With r2SCAN on HSE06 geometries, we obtain for the P_{Si}–N_{O} complex in low quartz (silica) (charge +1, spin 1/2, about C1 symmetry, nucleus: O with 2 Si at 1.60 to 1.62 Å, 2.7 Å from the atom with the most spin) (remark: in a test radical the isotropic part was over 25% off the all-electron value) an isotropic ¹⁷O hyperfine coupling a of -2.28 MHz and an axial ¹⁷O hyperfine coupling b (A∥ = a + 2b) of -3.45 MHz.
Calculations on a vacancy of Hf in monoclinic HfO2 (P21/c) (charge -3, spin 1/2, about C1 symmetry, nucleus: O with 4 Hf at 2.17 to 2.29 Å and 1 O at 2.20 Å, 2.2 Å from the atom with the most spin) with HSE06 (remark: this charge is never the stable one) yield an isotropic ¹⁷O hyperfine coupling a of -59.0 MHz, an axial ¹⁷O hyperfine coupling b (A∥ = a + 2b) of -33.0 MHz, a quadrupole coupling eQVzz/h of ¹⁷O of -2.87 MHz, a field-gradient asymmetry η of 0.17, a net spin on the atom (in its Voronoi cell) of 0.195 electrons and a net s spin on the atom (in its PAW sphere) of 0.008 electrons.